formula & system & theory & remark & axial ⁹¹Zr hyperfine coupling b (A∥ = a + 2b) [MHz] \\
\hline
m-zirconia & pair made of C at the O position and Ti at the Zr position (C_{O}–Ti_{Zr}), charge +1, spin 1/2, on the O site with 3 Zr at a mean 2.09 Å, about C1 symmetry, nucleus: Zr with 6 O at 2.04 to 2.28 Å and 1 C at 2.69 Å, 2.69 Å from the atom with the most spin & PBEsol on HSE06 geometries & hardly checked against measurements for such a metal; this charge is never the stable one; the isotropic part lacks core polarization & -1.92 \\